First-principles data

compound	symmetry	case	theory	volume [Å³ per atom]
orthorhombic FeRhPtAl	Pmmm	at p = 1.5 GPa	PBEsol	13.4